At the HSE06 level, an In substitutional on Ga neighboring a Mn substitutional on Ga in hexagonal gallium(III) nitride (charge +2, spin 1, about C1 symmetry, nucleus: Ga with 4 N at 1.92 to 2.04 Å, 3.19 Å from the atom with the most spin) shows a ⁶⁹Ga quadrupole coupling constant of 29.3 MHz, an EFG asymmetry parameter η of 0.08, a N↑ − N↓ in the atom's Voronoi cell of 0.008 electrons, a s contribution to the site's PAW-sphere spin magnetisation of 0.003 electrons, a p-orbital spin population in the atom's PAW sphere of 0.006 electrons and a d contribution to the site's PAW-sphere spin magnetisation of -0.001 electrons.